RPBE predicts that an unsaturated bond on a Ge atom bonded to three other Ge atoms, close to the interface of HfO2 on Ge(001) (0.7 Å into the Ge from interface 2, the lower (001) face of Ge against HfO2, total charge 0, reaction: among the atoms of Ge• + HCl, a step that breaks Ge-Ge, Hf-O and O-H and forms Ge-H and Hf-Cl) (remark: one path at one site in one model; the start was held apart, and is no minimum; the end is hardly a minimum; the products have a lower arrangement; not checked against measurements) has a total-energy change from initial to final state of 2.00 eV.

LC-ωPBE gives a Ga dangling bond backed by two As atoms and one O atom near the Al2O3 interface with the cation-terminated (001) face of In0.5Ga0.5As (0.5 Å into the In0.5Ga0.5As from interface 1, the upper cation-terminated (001) face of In0.5Ga0.5As against Al2O3, total charge 0, reaction: among the atoms of Ga• + HCl, a step that breaks As-In, In-O, O-Al and Cl-H and forms In-O, In-Cl, Ga-H and Al-O) (remark: one path at one site in one model; the reactants have a lower arrangement; not checked against measurements) a total-energy change from initial to final state of -0.99 eV.

r2SCAN+rVV10 predicts that a C3≡Si• dangling bond near the SiO2/4H-SiC polar-face interfaces, model 3 (0.6 Å into the 4H-SiC from interface 1, the Si face, (0001), of 4H-SiC against SiO2, total charge 0, reaction: Si• + H2O → Si-OH + H) (remark: one path at one site in one model; the released atom ends up bonded, not free; not checked against measurements) has a total-energy change from initial to final state of -2.38 eV.

LC-ωPBE predicts that a near-interface Si dangling bond with three Si back-bonds at SiO2/Si(001) in model 3 (0.8 Å into the Si from interface 2, total charge 0, reaction: Si• + H2O → Si-OH + H) (remark: one path at one site in one model; the bonds that change differ from those named; the released atom ends up bonded, not free; the reactants have a lower arrangement; the products have a lower arrangement; not checked against measurements) has a total-energy change from initial to final state of -0.04 eV.